Calculated properties

We ran mBJ on F substituting for O (4-fold site) in TiZrSr2O6 (I4/m, No. 87) (F doping level: 16.7%) and found that its total spin moment per cell is 1 μ_B and its highest spin magnetic moment among all atomic sites is 0.750 μ_B.